We ran DFT-r2SCAN on fergusonite SmNbO4 and found that its high-frequency edge of the phonon DOS is 839 1/cm, its maximum longitudinal phonon frequency at the Gamma point is 839 1/cm, its average phonon wavenumber is 357 1/cm, its Debye temperature from the mean phonon frequency is 685 K, its largest gap in the phonon spectrum is 63 1/cm and its ZPE is 66.4 meV per atom.

We ran DFT-r2SCAN on Heusler Co2FeSi and found that its high-frequency edge of the phonon DOS is 388 1/cm, its average phonon wavenumber is 256 1/cm, its Debye temperature from the mean phonon frequency is 491 K, its largest gap in the phonon spectrum is 25 1/cm, its ZPE is 47.6 meV per atom and its cV(298 K) is 0.433 kJ/(kg K).

We ran r²SCAN+U on trigonal Sr3Mn2MoO9 (space group P-3m1) (remark: has imaginary modes; may be too low, without LO-TO splitting) and found that its high-frequency edge of the phonon DOS is 829 1/cm.

When CaBiO3 (space group R3) is calculated with DFT-r2SCAN, the high-frequency edge of the phonon DOS is 574 1/cm, the maximum longitudinal phonon frequency at the Gamma point is 566 1/cm, the average phonon wavenumber is 277 1/cm, the Debye temperature from the mean phonon frequency is 532 K, the largest gap in the phonon spectrum is 29 1/cm and the ZPE is 51.6 meV per atom.